We ran r²SCAN on Sr8Pt3Au5As8 (Amm2, orthorhombic) (remark: doubtful: it includes the strain energy of another functional's geometry) and found that its enthalpy of mixing ΔH_mix from the P63/mmc end members SrPtAs and SrAuAs is -5.143 meV/atom.
When MgZn4SSe4 (R3m, rhombohedral) is calculated with PET-OMat-S+D3(BJ) (machine-learned potential) (remark: without LO-TO splitting), the ω_max(Γ) is 341 cm-1.
We ran GGA-PBEsol on InAlSe3 (R3c, rhombohedral) and found that its formation energy from the elements is -0.62 eV per atom.
When Co substituting for In in InGaSe2 (R3m) (1 in 7) is calculated with PBE+D3(BJ) (remark: doubtful), the total spin moment per cell is 2.073 Bohr magnetons.
We ran GGA-PBE on the PtNiSn2(010) surface (Pnnm, orthorhombic) (d_slab = 7.1 Å) and found that its surface energy σ is 0.93 J m-2.
We ran DFT-LDA on SiGe (Pmma) and found that its cell parameter a is 3.896 angstrom, its b is 3.905 angstrom, its unit cell dimension c is 5.502 angstrom, its ρ is 3.995 g/cm3, its average nearest-neighbor distance is 2.370 angstrom and its closest contact distance among atoms other than hydrogen is 2.352 angstrom.
When the ordered ZnS0.5Se0.5(11-20) surface (P3m1, trigonal) (d_slab = 7.8 Å) is calculated with GGA-PBEsol, the surface energy σ is 0.39 J m-2.
When the CaCdS2O8(010) surface (Amm2, orthorhombic) (d_slab = 6.9 Å) is calculated with revPBE+D3 (remark: doubtful: it includes the strain energy of another functional's geometry), the surface energy σ is 0.49 J m-2.
We ran r²SCAN on Ca substituting for Y in scheelite-type YAsO4 (I41/a) (1 in 4) and found that its cell parameter a is 5.017 angstrom, its unit cell dimension c is 11.29 angstrom, its average distance from the dopant site to its 8 nearest neighbors is 2.420 angstrom and its volume change per atom is 1.272 %.
When In8TeSeS6 (Cm, monoclinic) is calculated with WC (remark: doubtful: it includes the strain energy of another functional's geometry), the formation energy from the elements is -0.48 eV per atom.
We ran r²SCAN on TaW (Cmmm) (remark: doubtful: it includes the strain energy of another functional's geometry) and found that its formation energy from the elements is -0.04 eV per atom.
When an atomically thin sheet of SnBiSbTe4 (R3m, rhombohedral) (2 monolayers) is calculated with HSE06@PBE (remark: doubtful), the conduction band minimum below the vacuum level is 4.27 eV.